Compound  Case  Theory  Remark  Segregation energy E_seg (zero: solute substituting in bulk NiAl, negative: bound) [eV]
substitutional P on the Ni site at the Σ3 (111)[1-10] symmetric tilt grain boundary of CsCl-type NiAl  solute replacing Ni at 2.6 Å from the GB plane, coverage of 1 atom per 0.57 nm²  r2SCAN  not checked against measurements  -0.58